Relaxed structures from a DFT study of one N2 molecule in borosilicate glass with four B to 15 Si (modelled as Si30B8O72)

They can include metastable forms, forms that only their symmetry keeps from distorting, and reference structures, such as a clean host or a free molecule. Many lattices were held, and may come from another functional. Learned potentials proposed many of the starting structures, and made any amorphous part.

A cell of the film with one added N2 (8 B, 2 N, 72 O and 30 Si atoms), relaxed in r2SCAN+rVV10:
112
Lattice="11.9836 0.0909 0.2505 0.0905 11.5842 0.0179 0.25 0.0179 11.8101" pbc="T T T"
Si 3.227 8.215 0.201
O 9.15 8.808 0.203
Si 0.674 1.603 0.293
O 10.323 5.875 0.292
Si 10.078 10.132 0.349
Si 0.98 10.209 0.256
O 11.059 1.881 0.42
O 8.918 2.79 0.571
O 6.659 7.932 0.589
O 1.047 0.124 0.823
O 2.241 9.363 0.756
O 11.523 9.702 0.984
B 10.081 2.424 1.196
O 1.302 2.713 1.259
Si 8.096 8.134 1.254
O 3.512 7.179 1.418
O 9.306 11.119 1.396
B 9.877 6.096 1.552
O 8.688 6.735 1.796
O 10.297 2.627 2.519
O 7.953 9.149 2.511
O 3.538 2.941 2.582
O 10.629 5.625 2.565
Si 1.921 2.999 2.707
Si 8.73 10.537 2.817
Si 3.635 7.392 3.021
O 5.894 3.932 3.113
O 1.478 4.501 3.138
O 5.465 1.324 3.431
O 3.383 8.946 3.362
Si 4.831 2.786 3.527
O 7.729 11.563 3.521
O 5.105 6.962 3.559
O 8.088 3.344 3.744
B 7.084 4.258 3.717
O 1.418 1.921 3.795
O 2.487 6.549 3.768
O 9.971 10.238 3.778
Si 9.669 3.075 3.939
B 10.728 5.566 3.921
O 0.336 11.166 4.047
B 2.125 5.277 4.063
Si 6.216 0.158 4.233
O 5.405 10.402 4.171
O 7.199 5.475 4.33
O 2.967 11.368 4.318
Si 3.855 10.024 4.449
O 10.405 4.393 4.545
Si 1.455 0.508 4.557
O 11.208 6.632 4.623
Si 5.944 6.398 4.825
O 9.937 1.83 4.909
Si 11.03 10.534 4.943
O 4.424 3.02 5.077
O 2.459 4.74 5.277
O 11.497 9.115 5.559
O 6.561 7.588 5.715
O 9.187 7.853 5.726
O 6.451 0.493 5.811
O 4.953 5.526 5.762
Si 10.793 7.674 5.781
Si 3.894 4.312 5.891
O 3.706 9.376 5.93
O 1.241 0.741 6.136
B 9.82 1.144 6.079
O 10.351 11.431 6.128
Si 7.823 8.222 6.495
O 7.626 9.821 6.539
N 11.771 3.497 7.122
Si 6.734 11.052 7.089
O 9.271 1.739 7.17
O 11.286 7.122 7.209
O 3.716 3.859 7.401
N 0.316 4.253 7.361
Si 3.889 9.806 7.484
Si 1.502 0.403 7.684
O 5.325 10.525 7.664
O 2.715 10.841 7.867
O 7.945 7.685 8.008
O 7.412 0.242 8.263
O 2.02 1.781 8.344
O 7.153 2.878 8.257
Si 8.214 1.643 8.376
O 1.526 7.291 8.385
O 3.818 8.518 8.446
Si 11.907 7.496 8.644
O 12.189 11.559 8.627
O 6.867 5.447 8.779
Si 3.705 4.335 8.933
O 3.698 5.936 8.961
O 11.5 9.017 9.023
Si 2.948 7.344 9.137
Si 6.607 3.954 9.345
Si 7.496 6.843 9.293
B 1.974 2.398 9.556
O 5.041 3.773 9.645
O 2.451 3.671 9.707
O 11.333 6.432 9.704
Si 11.86 10.425 9.725
O 8.951 1.799 9.821
O 6.381 7.7 10.095
O 9.968 4.201 10.229
O 8.758 6.557 10.259
O 1.19 10.196 10.435
O 1.466 1.719 10.604
Si 10.148 5.784 10.557
O 7.42 3.728 10.729
O 2.765 7.546 10.734
O 10.608 10.811 10.704
Si 8.916 3.094 10.807
B 6.085 8.164 11.339
O 4.904 8.829 11.537

A cell of the film with one added N2 (8 B, 2 N, 72 O and 30 Si atoms), relaxed in r2SCAN+rVV10:
112
Lattice="11.3768 0.2237 0.1267 0.2234 11.6565 -0.1698 0.1243 -0.1699 11.7415" pbc="T T T"
O 10.676 2.823 0.16
Si 9.319 6.743 0.434
O 10.175 5.38 0.488
Si 6.511 5.705 0.47
O 5.584 2.434 0.646
Si 11.306 4.241 0.647
O 3.488 4.094 0.848
O 10.655 10.874 0.829
O 7.831 6.451 0.996
Si 6.396 1.133 1.194
O 9.986 7.856 1.393
Si 4.846 3.591 1.539
N 1.933 7.802 1.555
O 7.868 1.576 1.681
O 5.856 4.844 1.676
O 0.423 3.825 2.057
N 2.383 7.205 2.379
Si 10.921 11.088 2.406
O 5.577 0.524 2.464
O 2.91 0.789 2.531
O 1.052 11.382 2.469
B 2.366 11.39 2.789
O 4.482 2.877 2.943
Si 9.793 8.384 2.906
O 9.558 3.111 3.049
Si 8.666 1.764 3.076
O 10.75 9.657 3.136
O 9.636 0.474 3.23
Si 4.334 1.267 3.171
O 8.253 8.855 3.154
Si 11.031 3.586 3.529
O 2.998 10.423 3.541
O 10.159 7.198 3.933
O 0.375 2.145 4.188
O 6.809 6.921 4.223
O 7.614 1.971 4.308
O 6.839 4.261 4.44
Si 7.357 8.438 4.43
O 10.95 4.807 4.566
O 6.15 9.477 4.671
O 4.334 1.042 4.77
B 2.726 9.988 4.811
B 7.065 3.027 4.996
Si 10.165 6.104 5.113
Si 7.109 5.671 5.215
O 1.448 9.748 5.206
B 3.342 1.625 5.505
Si 0.613 1.489 5.645
O 8.69 5.636 5.581
O 2.157 0.959 5.663
O 3.724 9.766 5.706
O 8.307 8.395 5.755
O 3.475 2.904 5.966
Si 5.285 9.692 6.034
O 11.102 0.387 6.056
O 6.726 2.881 6.316
Si 0.412 10.339 6.279
O 10.955 6.68 6.395
O 10.568 9.534 6.465
O 6.22 5.887 6.557
O 0.343 2.601 6.779
O 5.768 11.033 6.808
Si 9.07 9.194 6.923
O 5.581 8.427 7.016
O 3.671 6.675 7.067
O 8.353 10.615 7.122
B 3.843 3.182 7.246
O 9.119 2.816 7.331
B 2.998 5.545 7.424
Si 5.262 6.887 7.403
O 1.659 5.508 7.57
Si 7.543 2.615 7.672
O 3.746 4.435 7.723
Si 11.498 6.152 7.825
O 1.033 10.473 7.763
Si 7.05 11.27 7.779
Si 10.558 3.239 7.947
O 4.291 2.158 8.042
O 7.177 1.151 8.213
O 10.64 4.829 8.235
O 9.021 8.333 8.295
O 7.121 3.658 8.842
O 2.312 0.706 8.936
O 11.318 7.308 8.949
O 5.455 6.647 8.994
Si 1.919 10.897 9.031
O 6.751 10.559 9.197
O 10.787 2.431 9.32
O 3.14 9.874 9.252
Si 3.611 1.558 9.379
Si 10.02 8.089 9.551
O 4.686 0.64 10.133
B 7.543 3.664 10.142
B 3.87 9.206 10.187
O 10.378 9.51 10.228
O 3.11 2.744 10.321
O 3.558 5.341 10.383
Si 4.569 6.601 10.357
O 3.604 7.894 10.397
O 1.023 10.909 10.381
Si 5.826 11.05 10.419
O 8.488 2.778 10.588
O 9.742 0.481 10.738
Si 9.938 2.081 10.654
O 9.338 7.136 10.664
O 4.888 9.812 10.878
O 6.996 4.567 10.98
Si 10.872 10.853 10.974
Si 2.9 4.091 11.154
O 1.318 4.314 11.373
O 5.547 6.59 11.644
O 6.805 11.504 11.616

A cell of the film with one added N2 (8 B, 2 N, 72 O and 30 Si atoms), relaxed in r2SCAN+rVV10:
112
Lattice="11.3768 0.2237 0.1267 0.2234 11.6565 -0.1698 0.1243 -0.1699 11.7415" pbc="T T T"
O 10.684 2.816 0.166
Si 9.32 6.737 0.434
O 10.17 5.37 0.489
Si 6.514 5.701 0.471
O 5.586 2.429 0.643
Si 11.307 4.237 0.653
O 10.654 10.867 0.829
O 3.49 4.091 0.853
O 7.832 6.451 0.999
Si 6.396 1.126 1.19
O 9.994 7.849 1.389
Si 4.85 3.585 1.538
O 7.868 1.568 1.68
O 5.859 4.839 1.677
O 0.422 3.824 2.065
Si 10.918 11.081 2.407
O 5.574 0.517 2.458
O 2.907 0.786 2.53
O 1.046 11.383 2.469
B 2.361 11.388 2.788
O 4.484 2.87 2.943
Si 9.798 8.374 2.904
O 9.559 3.099 3.048
Si 8.663 1.756 3.077
O 10.751 9.649 3.136
O 9.629 0.463 3.232
Si 4.332 1.259 3.168
O 8.256 8.842 3.15
N 2.437 6.534 3.341
Si 11.028 3.576 3.534
O 2.992 10.42 3.538
O 10.159 7.185 3.929
O 0.378 2.138 4.191
N 2.567 5.817 4.181
O 6.803 6.917 4.227
O 7.61 1.968 4.307
O 6.834 4.258 4.444
Si 7.36 8.432 4.427
O 10.939 4.794 4.574
O 6.155 9.476 4.668
O 4.336 1.028 4.765
B 2.723 9.979 4.806
B 7.064 3.024 4.998
Si 10.159 6.097 5.114
Si 7.103 5.668 5.22
O 1.447 9.738 5.207
B 3.348 1.611 5.505
Si 0.618 1.481 5.648
O 8.684 5.634 5.586
O 2.16 0.949 5.664
O 3.725 9.75 5.696
O 8.311 8.388 5.751
O 3.486 2.887 5.969
Si 5.285 9.688 6.028
O 11.105 0.381 6.058
O 6.732 2.878 6.319
Si 0.413 10.332 6.281
O 10.954 6.678 6.391
O 10.566 9.532 6.47
O 6.214 5.884 6.561
O 0.349 2.593 6.782
O 5.761 11.032 6.803
Si 9.067 9.189 6.923
O 5.585 8.426 7.013
O 3.668 6.682 7.074
O 8.344 10.607 7.119
B 3.846 3.178 7.247
O 9.125 2.803 7.336
B 2.998 5.545 7.416
Si 5.26 6.889 7.407
O 1.659 5.506 7.564
Si 7.548 2.609 7.676
O 3.748 4.437 7.709
Si 11.498 6.148 7.821
O 1.037 10.464 7.764
Si 7.042 11.265 7.775
Si 10.564 3.233 7.949
O 4.292 2.164 8.056
O 7.175 1.145 8.213
O 10.64 4.824 8.228
O 9.018 8.328 8.295
O 7.129 3.653 8.845
O 2.313 0.698 8.938
O 11.316 7.303 8.945
O 5.453 6.652 8.999
Si 1.923 10.888 9.032
O 6.74 10.553 9.192
O 10.796 2.432 9.326
O 3.144 9.865 9.253
Si 3.607 1.555 9.386
Si 10.018 8.084 9.55
O 4.682 0.636 10.141
B 7.552 3.66 10.146
B 3.87 9.199 10.194
O 10.376 9.504 10.228
O 3.099 2.736 10.331
O 3.563 5.331 10.382
Si 4.567 6.597 10.363
O 3.599 7.888 10.411
O 1.026 10.896 10.383
Si 5.822 11.044 10.419
O 8.496 2.773 10.592
O 9.75 0.477 10.737
Si 9.947 2.077 10.657
O 9.34 7.128 10.663
O 4.887 9.806 10.883
O 7.005 4.562 10.984
Si 10.874 10.846 10.974
Si 2.899 4.088 11.159
O 1.318 4.317 11.382
O 5.551 6.584 11.645
O 6.808 11.499 11.611

A cell of the film with one added N2 (8 B, 2 N, 72 O and 30 Si atoms), relaxed in r2SCAN+rVV10:
112
Lattice="11.3768 0.2237 0.1267 0.2234 11.6565 -0.1698 0.1243 -0.1699 11.7415" pbc="T T T"
O 10.675 2.821 0.16
Si 9.317 6.742 0.428
O 10.171 5.378 0.487
Si 6.511 5.705 0.465
O 5.584 2.434 0.638
Si 11.305 4.241 0.646
O 3.488 4.098 0.842
O 10.652 10.874 0.825
O 7.829 6.454 0.992
Si 6.396 1.133 1.185
O 9.985 7.859 1.381
Si 4.846 3.59 1.531
O 7.867 1.576 1.675
O 5.856 4.843 1.671
O 0.422 3.82 2.056
Si 10.916 11.087 2.402
O 5.574 0.523 2.454
O 2.907 0.784 2.526
O 1.046 11.383 2.467
N 1.963 6.66 2.574
B 2.361 11.386 2.784
O 4.477 2.875 2.933
Si 9.791 8.382 2.896
O 9.555 3.108 3.048
Si 8.661 1.763 3.072
O 8.25 8.853 3.145
O 10.748 9.654 3.13
O 9.63 0.472 3.227
Si 4.331 1.264 3.162
Si 11.028 3.582 3.527
O 2.991 10.417 3.534
N 2.406 6.486 3.578
O 10.15 7.192 3.92
O 0.374 2.144 4.187
O 6.804 6.921 4.219
O 7.607 1.972 4.301
O 6.829 4.261 4.436
Si 7.356 8.438 4.422
O 10.948 4.806 4.562
O 6.15 9.479 4.664
O 4.334 1.038 4.761
B 2.721 9.982 4.804
B 7.06 3.028 4.991
Si 10.157 6.103 5.105
Si 7.101 5.671 5.212
O 1.444 9.743 5.202
B 3.343 1.623 5.497
Si 0.614 1.487 5.643
O 8.683 5.632 5.574
O 2.158 0.957 5.659
O 8.307 8.392 5.746
O 3.722 9.76 5.697
O 3.477 2.903 5.955
Si 5.282 9.692 6.026
O 11.103 0.386 6.053
O 6.728 2.883 6.313
Si 0.411 10.336 6.277
O 10.946 6.685 6.384
O 10.564 9.536 6.464
O 6.215 5.889 6.555
O 0.346 2.599 6.778
O 5.761 11.036 6.799
Si 9.065 9.194 6.917
O 5.582 8.43 7.009
O 3.667 6.683 7.067
O 8.344 10.613 7.112
B 3.837 3.185 7.237
O 9.121 2.81 7.33
B 2.994 5.55 7.411
Si 5.258 6.892 7.4
O 1.653 5.512 7.551
Si 7.544 2.614 7.669
O 3.739 4.439 7.709
Si 11.493 6.155 7.812
O 1.034 10.469 7.759
Si 7.043 11.27 7.77
Si 10.56 3.239 7.944
O 4.281 2.162 8.036
O 7.173 1.15 8.207
O 10.637 4.831 8.222
O 9.014 8.333 8.29
O 7.123 3.658 8.838
O 2.307 0.705 8.936
O 11.313 7.31 8.938
O 5.45 6.655 8.993
Si 1.92 10.893 9.028
O 3.143 9.872 9.245
O 6.743 10.557 9.188
O 10.791 2.439 9.32
Si 3.606 1.56 9.374
Si 10.015 8.088 9.544
O 4.684 0.643 10.126
B 7.546 3.664 10.138
B 3.869 9.207 10.188
O 10.372 9.507 10.225
O 3.107 2.745 10.318
O 3.555 5.342 10.374
Si 4.563 6.604 10.356
O 3.599 7.897 10.406
O 1.024 10.897 10.378
Si 5.823 11.052 10.411
O 8.488 2.775 10.584
O 9.748 0.48 10.73
Si 9.941 2.081 10.651
O 9.338 7.129 10.655
O 4.885 9.816 10.878
O 7.001 4.566 10.977
Si 10.871 10.85 10.969
Si 2.896 4.094 11.149
O 1.315 4.313 11.37
O 5.546 6.587 11.639
O 6.806 11.507 11.605

A cell of the film with one added N2 (8 B, 2 N, 72 O and 30 Si atoms), relaxed in r2SCAN+rVV10:
112
Lattice="11.3768 0.2237 0.1267 0.2234 11.6565 -0.1698 0.1243 -0.1699 11.7415" pbc="T T T"
O 10.694 2.834 0.156
Si 9.334 6.755 0.427
O 10.185 5.388 0.486
Si 6.527 5.721 0.466
O 5.597 2.451 0.637
Si 11.32 4.254 0.646
O 3.504 4.117 0.843
O 10.663 10.886 0.824
O 7.846 6.47 0.992
Si 6.407 1.148 1.185
O 10.006 7.87 1.382
Si 4.862 3.607 1.532
O 7.879 1.59 1.676
O 5.873 4.859 1.673
O 0.435 3.833 2.056
Si 10.928 11.1 2.402
O 5.584 0.539 2.452
O 2.918 0.805 2.525
O 1.058 11.4 2.463
B 2.372 11.406 2.783
O 4.491 2.892 2.934
Si 9.809 8.393 2.897
O 9.569 3.12 3.045
Si 8.674 1.776 3.073
O 8.267 8.863 3.143
O 10.762 9.668 3.13
O 9.641 0.484 3.227
Si 4.342 1.281 3.162
N 2.294 6.315 3.284
Si 11.04 3.594 3.527
O 3.004 10.438 3.534
O 10.165 7.203 3.921
N 3.012 5.873 4.01
O 0.387 2.155 4.186
O 6.817 6.935 4.218
O 7.62 1.987 4.303
O 6.841 4.275 4.436
Si 7.372 8.451 4.42
O 10.958 4.815 4.565
O 6.168 9.494 4.662
O 4.345 1.055 4.761
B 2.736 9.999 4.803
B 7.072 3.043 4.992
Si 10.169 6.114 5.105
Si 7.112 5.686 5.212
O 1.46 9.758 5.204
B 3.354 1.636 5.497
Si 0.626 1.499 5.642
O 8.694 5.647 5.575
O 2.17 0.969 5.659
O 8.323 8.406 5.744
O 3.739 9.772 5.692
O 3.486 2.916 5.957
Si 5.299 9.707 6.023
O 11.115 0.399 6.053
O 6.739 2.898 6.313
Si 0.425 10.351 6.277
O 10.961 6.695 6.384
O 10.58 9.548 6.465
O 6.226 5.904 6.554
O 0.358 2.613 6.775
O 5.776 11.052 6.796
Si 9.08 9.206 6.917
O 5.599 8.446 7.008
O 3.68 6.707 7.081
O 8.359 10.625 7.113
B 3.852 3.201 7.236
O 9.134 2.828 7.327
B 3.011 5.568 7.414
Si 5.275 6.909 7.403
O 1.67 5.524 7.547
Si 7.558 2.629 7.669
O 3.761 4.458 7.704
Si 11.509 6.167 7.812
O 1.048 10.486 7.76
Si 7.057 11.284 7.769
Si 10.573 3.253 7.942
O 4.295 2.18 8.037
O 7.19 1.164 8.205
O 10.654 4.844 8.225
O 9.03 8.344 8.289
O 7.137 3.671 8.84
O 2.321 0.721 8.937
O 11.331 7.323 8.936
O 5.47 6.673 8.995
Si 1.933 10.909 9.029
O 3.155 9.887 9.247
O 6.755 10.573 9.187
O 10.802 2.448 9.317
Si 3.619 1.577 9.375
Si 10.032 8.101 9.543
O 4.698 0.659 10.126
B 7.561 3.678 10.14
B 3.883 9.223 10.188
O 10.388 9.521 10.222
O 3.12 2.761 10.32
O 3.572 5.357 10.373
Si 4.581 6.619 10.356
O 3.615 7.912 10.405
O 1.036 10.914 10.379
Si 5.836 11.068 10.411
Si 9.955 2.095 10.65
O 8.504 2.791 10.586
O 9.759 0.494 10.73
O 9.356 7.143 10.655
O 4.898 9.833 10.878
O 7.016 4.582 10.977
Si 10.884 10.864 10.969
Si 2.912 4.111 11.15
O 1.331 4.332 11.373
O 5.562 6.603 11.641
O 6.819 11.522 11.605

A cell of the film with one added N2 (8 B, 2 N, 72 O and 30 Si atoms), relaxed in r2SCAN+rVV10:
112
Lattice="11.3768 0.2237 0.1267 0.2234 11.6565 -0.1698 0.1243 -0.1699 11.7415" pbc="T T T"
O 10.661 2.834 0.092
O 10.174 5.395 0.422
Si 6.505 5.712 0.394
Si 9.31 6.753 0.362
O 5.58 2.442 0.57
Si 11.3 4.25 0.576
O 3.48 4.098 0.771
O 10.657 10.886 0.759
O 7.823 6.459 0.924
Si 6.395 1.142 1.119
N 1.82 8.309 1.135
O 9.972 7.873 1.318
N 1.853 7.223 1.37
Si 4.839 3.597 1.462
O 7.867 1.587 1.605
O 5.846 4.852 1.599
O 0.42 3.828 1.983
Si 10.918 11.099 2.337
O 5.578 0.532 2.39
O 1.046 11.395 2.412
O 2.911 0.786 2.455
B 2.363 11.392 2.719
Si 9.782 8.397 2.834
O 4.474 2.881 2.865
Si 8.662 1.774 3.002
O 9.553 3.121 2.981
Si 4.331 1.27 3.095
O 8.243 8.87 3.084
O 10.742 9.666 3.064
O 9.63 0.484 3.158
Si 11.028 3.595 3.456
O 2.994 10.424 3.471
O 10.149 7.208 3.856
O 0.372 2.156 4.118
O 6.806 6.928 4.145
O 7.608 1.978 4.232
O 6.833 4.267 4.359
Si 7.35 8.446 4.358
O 10.951 4.82 4.491
O 6.139 9.482 4.601
O 4.33 1.047 4.694
B 2.718 9.991 4.741
B 7.06 3.035 4.918
Si 10.16 6.113 5.037
Si 7.105 5.677 5.134
O 1.439 9.756 5.134
B 3.339 1.632 5.428
O 8.685 5.64 5.502
O 2.154 0.968 5.59
Si 0.61 1.498 5.574
O 3.714 9.766 5.638
O 8.299 8.4 5.683
O 3.474 2.913 5.887
O 11.098 0.398 5.984
Si 5.276 9.695 5.964
O 6.726 2.894 6.24
Si 0.405 10.349 6.208
O 10.944 6.692 6.321
O 10.559 9.545 6.392
O 6.214 5.89 6.474
O 0.341 2.609 6.709
O 5.756 11.039 6.736
O 5.575 8.431 6.945
Si 9.062 9.204 6.85
O 3.667 6.679 6.988
O 8.342 10.623 7.044
B 3.836 3.189 7.169
O 9.117 2.82 7.262
B 2.99 5.552 7.348
Si 5.259 6.888 7.324
O 1.651 5.521 7.492
Si 7.539 2.624 7.598
O 3.734 4.44 7.649
O 1.025 10.481 7.691
Si 7.04 11.278 7.703
Si 11.489 6.161 7.75
Si 10.555 3.246 7.876
O 4.285 2.164 7.963
O 7.167 1.16 8.135
O 10.633 4.837 8.159
O 9.015 8.346 8.224
O 7.115 3.667 8.766
O 2.305 0.717 8.862
O 5.456 6.636 8.913
O 11.31 7.316 8.876
Si 1.916 10.907 8.956
O 6.745 10.568 9.123
O 3.141 9.887 9.168
Si 3.606 1.567 9.302
O 10.786 2.442 9.251
Si 10.013 8.098 9.48
O 4.681 0.65 10.058
B 7.539 3.669 10.066
B 3.872 9.217 10.102
O 3.108 2.756 10.242
O 10.377 9.514 10.163
O 3.546 5.353 10.309
Si 4.568 6.604 10.274
O 3.611 7.902 10.298
O 1.024 10.912 10.309
Si 5.821 11.06 10.345
O 8.48 2.777 10.508
Si 9.934 2.088 10.581
O 9.331 7.142 10.59
O 9.745 0.487 10.664
O 4.882 9.822 10.804
O 6.998 4.572 10.908
Si 10.874 10.86 10.904
Si 2.89 4.1 11.079
O 1.307 4.312 11.29
O 6.802 11.514 11.541
O 5.544 6.597 11.563

A cell of the film with one added N2 (8 B, 2 N, 72 O and 30 Si atoms), relaxed in r2SCAN+rVV10:
112
Lattice="11.3768 0.2237 0.1267 0.2234 11.6565 -0.1698 0.1243 -0.1699 11.7415" pbc="T T T"
O 5.418 6.779 0.013
O 6.681 11.701 -0.021
O 10.667 2.845 0.283
Si 9.311 6.765 0.545
O 10.167 5.403 0.606
Si 6.506 5.726 0.582
O 5.58 2.458 0.754
Si 11.299 4.264 0.765
O 10.648 10.899 0.944
O 3.481 4.118 0.959
O 7.824 6.474 1.11
Si 6.394 1.157 1.301
O 9.976 7.885 1.497
Si 4.84 3.612 1.647
O 7.865 1.601 1.791
O 5.848 4.866 1.788
O 0.417 3.848 2.175
N 1.893 6.842 2.235
Si 10.911 11.11 2.521
O 5.572 0.545 2.568
O 2.905 0.801 2.64
O 1.04 11.409 2.587
B 2.355 11.407 2.903
O 4.47 2.894 3.049
Si 9.784 8.405 3.013
Si 8.658 1.787 3.19
O 9.554 3.13 3.169
O 10.743 9.676 3.247
O 9.623 0.494 3.347
Si 4.328 1.283 3.277
N 2.318 6.828 3.263
O 8.244 8.876 3.264
Si 11.026 3.607 3.647
O 2.983 10.434 3.65
O 10.146 7.212 4.033
O 0.374 2.168 4.307
O 6.797 6.944 4.336
O 7.602 1.995 4.418
Si 7.35 8.46 4.541
O 6.821 4.284 4.55
O 10.946 4.83 4.684
O 6.145 9.502 4.784
O 4.331 1.056 4.875
B 2.713 9.998 4.92
B 7.055 3.052 5.107
Si 10.153 6.126 5.221
Si 7.096 5.693 5.327
O 1.436 9.764 5.32
B 3.342 1.643 5.612
O 8.678 5.652 5.686
O 2.157 0.98 5.778
Si 0.613 1.51 5.763
O 3.714 9.775 5.812
O 8.303 8.411 5.863
O 3.48 2.925 6.068
Si 5.274 9.711 6.144
O 11.101 0.41 6.172
O 6.727 2.909 6.429
Si 0.405 10.36 6.395
O 10.936 6.712 6.503
O 10.555 9.563 6.583
O 6.212 5.909 6.672
O 0.345 2.621 6.898
O 5.746 11.057 6.919
Si 9.057 9.217 7.034
O 5.576 8.449 7.126
O 3.663 6.699 7.176
O 8.33 10.634 7.223
O 9.12 2.826 7.45
B 3.831 3.204 7.353
B 2.985 5.571 7.528
Si 5.253 6.91 7.515
O 1.645 5.54 7.669
Si 7.542 2.635 7.786
O 3.726 4.457 7.829
Si 11.485 6.18 7.929
O 1.029 10.49 7.878
Si 7.031 11.291 7.886
Si 10.557 3.262 8.062
O 4.273 2.181 8.152
O 7.163 1.172 8.321
O 10.629 4.854 8.336
O 9.006 8.36 8.408
O 7.121 3.679 8.955
O 2.302 0.724 9.058
O 5.44 6.674 9.108
O 11.304 7.333 9.056
Si 1.916 10.911 9.146
O 6.737 10.579 9.304
O 10.79 2.467 9.442
O 3.142 9.892 9.36
Si 3.6 1.581 9.492
Si 10.007 8.112 9.662
O 4.681 0.667 10.244
B 7.542 3.683 10.256
B 3.866 9.23 10.305
O 10.364 9.529 10.346
O 3.1 2.767 10.434
O 3.547 5.365 10.494
Si 4.557 6.625 10.474
O 3.596 7.92 10.526
O 1.022 10.91 10.498
Si 5.819 11.076 10.529
O 8.484 2.794 10.702
O 9.749 0.503 10.845
Si 9.938 2.105 10.77
O 9.329 7.151 10.771
O 4.881 9.841 10.997
O 6.996 4.586 11.095
Si 10.868 10.871 11.088
Si 2.889 4.116 11.266
O 1.307 4.331 11.485

A cell of the film with one added N2 (8 B, 2 N, 72 O and 30 Si atoms), relaxed in r2SCAN+rVV10:
112
Lattice="11.7856 0.0793 0.0335 0.0795 11.3864 0.1625 0.0335 0.163 11.7142" pbc="T T T"
Si 0.339 0.467 0.068
Si 5.605 4.133 0.243
O 5.363 9.321 0.161
O 5.996 0.413 0.533
O 9.235 3.183 0.577
O 7.621 7.169 0.803
Si 8.569 8.442 1.16
Si 6.13 10.267 1.205
O 7.663 9.774 1.257
O 0.626 0.703 1.637
B 9.732 3.351 1.832
O 5.791 3.766 1.812
O 1.481 5.776 2.151
O 10.52 2.389 2.369
O 11.736 7.643 2.371
O 1.263 3.175 2.49
O 9.467 4.505 2.515
Si 0.252 1.91 2.64
O 9.213 8.259 2.626
O 5.378 10.134 2.632
B 1.148 6.994 2.683
O 3.602 4.382 2.986
Si 2.004 4.515 3.025
Si 5.095 3.834 3.263
Si 10.486 7.677 3.395
O 1.957 7.593 3.591
B 10.058 4.879 3.703
N 8.219 0.67 3.765
O 5.005 2.384 3.994
O 10.194 6.198 3.961
O 0.343 1.266 4.113
Si 5.213 9.55 4.115
O 2.951 0.799 4.19
O 5.937 4.779 4.268
O 6.159 8.249 4.313
O 1.356 10.13 4.326
O 10.525 3.956 4.598
O 1.591 4.835 4.559
O 3.728 9.125 4.552
Si 1.482 0.265 4.651
O 10.882 8.543 4.717
Si 2.161 8.764 4.677
N 8.354 1.096 4.784
Si 3.922 1.792 5.041
O 5.678 10.672 5.195
O 8.456 8.934 5.355
Si 7.171 7.989 5.545
O 7.51 6.409 5.577
O 3.066 2.982 5.705
Si 6.601 5.067 5.716
Si 2.007 4.164 5.974
Si 9.935 8.84 5.995
O 7.653 3.918 6.126
O 1.757 8.215 6.145
O 1.441 0.39 6.24
Si 10.859 4.049 6.193
O 4.576 0.976 6.285
B 5.014 11.051 6.336
O 0.601 3.564 6.547
O 10.715 5.598 6.623
O 5.419 5.269 6.811
O 10.4 10.17 6.769
O 2.756 5.249 6.908
O 9.762 3.127 6.955
B 8.392 3.222 7.048
O 6.574 8.378 6.991
O 9.878 7.71 7.144
O 4.651 10.156 7.306
B 9.886 6.372 7.356
O 4.14 7.513 7.408
Si 4.105 5.88 7.545
B 1.498 8.429 7.473
Si 5.208 8.693 7.758
Si 1.273 11.286 7.891
O 1.375 9.679 7.996
O 7.747 2.593 8.07
O 8.772 0.177 8.161
O 11.487 0.402 8.265
O 1.316 7.377 8.33
Si 10.274 10.809 8.26
O 9.114 5.834 8.367
O 2.34 0.553 8.634
Si 8.044 1.325 9.031
O 4.145 5.556 9.128
O 5.518 8.748 9.336
O 10.351 9.71 9.443
O 6.643 0.832 9.655
Si 9.824 5.519 9.794
O 11.239 6.27 9.755
Si 0.811 7.025 9.841
O 10.147 3.948 9.931
Si 3.024 11.533 10.233
O 8.982 1.645 10.302
O 3.382 9.952 10.281
O 4.201 1.074 10.402
O 1.934 6.071 10.528
Si 3.555 5.979 10.582
Si 4.571 8.915 10.64
O 0.457 8.347 10.726
Si 5.705 1.368 10.867
Si 10.952 9.408 10.922
Si 9.965 2.725 10.956
O 8.927 6.065 10.996
O 4.019 7.461 11.028
O 5.898 2.949 11.102
O 1.824 0.466 11.156
O 11.384 2.024 11.262
O 6.726 5.396 11.526
O 4.148 4.893 11.636
B 7.771 6.249 11.69
O 11.376 10.767 11.684
O 9.767 8.738 11.775
